{"formula": "CuHgSeBr", "sg": "Pmma", "xc": "r²SCAN+rVV10", "electrons per atom (filled shells, Cu 3d)": 9.8, "band centre from the valence band top (filled shells, Cu 3d) [eV]": -1.42, "electrons per atom (filled shells, Hg 5d)": 9.9, "band centre from the valence band top (filled shells, Hg 5d) [eV]": -7.16, "electrons per atom (filled shells, Se 4p)": 4.8, "band centre from the valence band top (filled shells, Se 4p) [eV]": -3.65}
{"formula": "Sc5Rh2", "sg": "Ibam", "xc": "DFT-r2SCAN", "electrons per atom (filled shells, Sc 3d)": 1.8, "band centre from the Fermi level (filled shells, Sc 3d) [eV]": -1.64, "electrons per atom (filled shells, Rh 4d)": 8.4, "band centre from the Fermi level (filled shells, Rh 4d) [eV]": -2.78}
{"formula": "In3PuS6", "sg": "P2_1/m", "xc": "DFT-r2SCAN", "electrons per atom (filled shells, S 3p)": 4.6, "band centre from the valence band top (filled shells, S 3p) [eV]": -3.02}
{"formula": "strontium metatantalate (SrTa2O6)", "sg": "C2/m", "xc": "DFT-r2SCAN", "electrons per atom (filled shells, Ta 5d)": 2.4, "band centre from the valence band top (filled shells, Ta 5d) [eV]": -3.18, "electrons per atom (filled shells, O 2p)": 4.9, "band centre from the valence band top (filled shells, O 2p) [eV]": -1.91}
{"formula": "Sc4Rh2PdCu", "sg": "R-3m", "xc": "DFT-r2SCAN", "electrons per atom (filled shells, Cu 3d)": 9.7, "band centre from the Fermi level (filled shells, Cu 3d) [eV]": -3.39}
{"formula": "La4Pt7", "sg": "C222", "xc": "DFT-r2SCAN", "electrons per atom (filled shells, La 5d)": 2.0, "band centre from the Fermi level (filled shells, La 5d) [eV]": -3.30, "electrons per atom (filled shells, La 4f)": 0.2, "band centre from the Fermi level (filled shells, La 4f) [eV]": -2.64, "electrons per atom (filled shells, Pt 5d)": 9.0, "band centre from the Fermi level (filled shells, Pt 5d) [eV]": -3.25}
{"formula": "YHf3F15", "sg": "P-1", "xc": "DFT-r2SCAN", "electrons per atom (filled shells, Y 4d)": 0.9, "band centre from the valence band top (filled shells, Y 4d) [eV]": -2.62, "electrons per atom (filled shells, Hf 5d)": 1.4, "band centre from the valence band top (filled shells, Hf 5d) [eV]": -3.09, "electrons per atom (filled shells, F 2p)": 5.6, "band centre from the valence band top (filled shells, F 2p) [eV]": -1.81}
{"formula": "K2Na(NH2)3", "sg": "P4_2/m", "xc": "DFT-r2SCAN", "electrons per atom (filled shells, K 3p)": 6.0, "band centre from the valence band top (filled shells, K 3p) [eV]": -12.91, "electrons per atom (filled shells, N 2p)": 4.5, "band centre from the valence band top (filled shells, N 2p) [eV]": -2.34, "electrons per atom (filled shells, H 1s)": 0.4, "band centre from the valence band top (filled shells, H 1s) [eV]": -5.61}
{"formula": "BePH", "sg": "C2/m", "xc": "r²SCAN+rVV10", "electrons per atom (filled shells, P 3p)": 3.6, "band centre from the valence band top (filled shells, P 3p) [eV]": -3.43, "electrons per atom (filled shells, H 1s)": 0.9, "band centre from the valence band top (filled shells, H 1s) [eV]": -6.36}
{"formula": "AuScSnTe3", "sg": "P2_1/m", "xc": "r²SCAN+rVV10", "electrons per atom (filled shells, Sn 5p)": 1.8, "electrons per atom (filled shells, Te 5s)": 1.8, "band centre from the valence band top (filled shells, Te 5s) [eV]": -11.51, "electrons per atom (filled shells, Te 5p)": 4.5, "band centre from the valence band top (filled shells, Te 5p) [eV]": -2.92}
{"formula": "HfPt4Cu3", "sg": "I4/mmm", "xc": "DFT-r2SCAN", "electrons per atom (filled shells, Hf 5d)": 2.9, "band centre from the Fermi level (filled shells, Hf 5d) [eV]": -3.88, "electrons per atom (filled shells, Pt 5d)": 9.0, "band centre from the Fermi level (filled shells, Pt 5d) [eV]": -3.53, "electrons per atom (filled shells, Cu 3d)": 9.7, "band centre from the Fermi level (filled shells, Cu 3d) [eV]": -2.59}
{"formula": "YScRh", "sg": "P2_1/m", "xc": "DFT-r2SCAN", "electrons per atom (filled shells, Y 4d)": 2.0, "band centre from the Fermi level (filled shells, Y 4d) [eV]": -1.79, "electrons per atom (filled shells, Sc 3d)": 1.8, "band centre from the Fermi level (filled shells, Sc 3d) [eV]": -1.98, "electrons per atom (filled shells, Rh 4d)": 8.4, "band centre from the Fermi level (filled shells, Rh 4d) [eV]": -2.68}
{"formula": "Zr4PdGa", "sg": "P4/mcc", "xc": "DFT-r2SCAN", "electrons per atom (filled shells, Ga 4p)": 2.5, "band centre from the Fermi level (filled shells, Ga 4p) [eV]": -2.16}
{"formula": "Ac2PtO4", "sg": "Cmce", "xc": "DFT-r2SCAN", "electrons per atom (filled shells, O 2p)": 4.7, "band centre from the valence band top (filled shells, O 2p) [eV]": -2.51}
{"formula": "iron orthoniobate (FeNbO4)", "sg": "Pna2_1", "xc": "r²SCAN+U", "electrons per atom (filled shells, Fe 3d)": 5.6, "band centre from the valence band top (filled shells, Fe 3d) [eV]": -5.58, "electrons per atom (filled shells, Nb 4d)": 2.5, "band centre from the valence band top (filled shells, Nb 4d) [eV]": -4.07, "electrons per atom (filled shells, O 2p)": 5.0, "band centre from the valence band top (filled shells, O 2p) [eV]": -2.75}
{"formula": "C15H20Cl2NRh", "sg": "P2_1/m", "xc": "r²SCAN+rVV10", "electrons per atom (filled shells, C 2p)": 2.9, "band centre from the valence band top (filled shells, C 2p) [eV]": -5.42, "electrons per atom (filled shells, Cl 3p)": 5.6, "band centre from the valence band top (filled shells, Cl 3p) [eV]": -1.67}
{"formula": "BaYInBr6", "sg": "P-31c", "xc": "r²SCAN+rVV10", "electrons per atom (filled shells, Ba 5p)": 6.0, "band centre from the valence band top (filled shells, Ba 5p) [eV]": -12.38, "electrons per atom (filled shells, Y 4d)": 1.7, "electrons per atom (filled shells, In 5s)": 2.0, "band centre from the valence band top (filled shells, In 5s) [eV]": -2.27, "electrons per atom (filled shells, In 5p)": 0.8}
{"formula": "Rb3La3PaS8", "sg": "R-3m", "xc": "r²SCAN+rVV10", "electrons per atom (filled shells, Pa 5f)": 1.8, "band centre from the valence band top (filled shells, Pa 5f) [eV]": -1.28, "electrons per atom (filled shells, S 3p)": 4.8, "band centre from the valence band top (filled shells, S 3p) [eV]": -3.32}
{"formula": "Sb3SCl7", "sg": "Cm", "xc": "r²SCAN+rVV10", "electrons per atom (filled shells, Sb 5s)": 1.9, "band centre from the valence band top (filled shells, Sb 5s) [eV]": -7.26, "electrons per atom (filled shells, Sb 5p)": 2.1, "electrons per atom (filled shells, S 3p)": 4.5, "band centre from the valence band top (filled shells, S 3p) [eV]": -2.07, "electrons per atom (filled shells, Cl 3p)": 5.4}
{"formula": "BaCeCuSe3", "sg": "Cmcm", "xc": "r²SCAN+rVV10", "electrons per atom (filled shells, Ba 5p)": 6.0, "band centre from the valence band top (filled shells, Ba 5p) [eV]": -13.86, "electrons per atom (filled shells, Ce 5d)": 1.9, "electrons per atom (filled shells, Ce 4f)": 1.3, "band centre from the valence band top (filled shells, Ce 4f) [eV]": -0.24, "electrons per atom (filled shells, Cu 3d)": 9.8}
{"formula": "La4Pd12Sn", "sg": "Im-3m", "xc": "DFT-r2SCAN", "electrons per atom (filled shells, Sn 5s)": 1.3, "band centre from the Fermi level (filled shells, Sn 5s) [eV]": -8.28, "electrons per atom (filled shells, Sn 5p)": 2.8, "band centre from the Fermi level (filled shells, Sn 5p) [eV]": -3.08}
{"formula": "Ti2Co3", "sg": "I4/mmm", "xc": "DFT-r2SCAN", "electrons per atom (filled shells, Ti 3d)": 3.0, "band centre from the Fermi level (filled shells, Ti 3d) [eV]": -2.37, "electrons per atom (filled shells, Co 3d)": 7.8, "band centre from the Fermi level (filled shells, Co 3d) [eV]": -2.68}
{"formula": "C12H17KO", "sg": "P2_1", "xc": "r²SCAN+rVV10", "electrons per atom (filled shells, O 2p)": 4.8, "band centre from the valence band top (filled shells, O 2p) [eV]": -2.97}
{"formula": "HfZr2C3", "sg": "C2/m", "xc": "DFT-r2SCAN", "electrons per atom (filled shells, Hf 5d)": 2.7, "electrons per atom (filled shells, Zr 4d)": 2.7, "electrons per atom (filled shells, C 2p)": 3.3, "band centre from the Fermi level (filled shells, C 2p) [eV]": -2.65}